First-principles data

tetragonal lanthanum osmium aluminum boride LaOs₂Al₂B [P4/mmm] was studied in LDA, where its density of states N(E) averaged over approximately E_F ± 0.2 eV equals 0.325 states/eV per atom.
Mo4Al3 [I4/mmm] was studied in vdW-DF-cx, where its calculated E_gap equals 0.00 eV.
Within LDA, cubic intermetallic TaRhPb [F-43m] is found to have a stiffness matrix element C44 of 61.99 GPa, a Poisson's ratio (Hill) of 0.348, a polycrystalline longitudinal sound velocity of 4.314 km/s, a v_t (polycrystal) of 2.085 km/s and a θ_D from the mean sound velocity of 259.3 K.
Within HSE06, tetragonal perovskite barium titanium oxide is found to have a calculated E_gap of 3.27 eV. As measured, BaTiO3 (P4mm) has a band gap of 3.2 eV (tetragonal).
cubic intermetallic VCr₇ [Pm-3] was studied in r2SCAN+rVV10, where its volume per atom equals 11.6 Å³ per atom.
Within LDA, tetragonal Ag₂GaBS₄ [I-4] is found to have an electron band mass of 0.19 m0.
Within r2SCAN, orthorhombic LaNi₂PC [Cmcm] (remark: without LO-TO splitting) is found to have an ω_max(Γ) of 655 cm⁻¹.
LaAuGe [P-6m2] was studied in r2SCAN, where its density of states N(E) averaged over approximately E_F ± 0.2 eV equals 0.558 states/eV per atom and its mean Fermi speed equals 3.136 10⁵ m/s.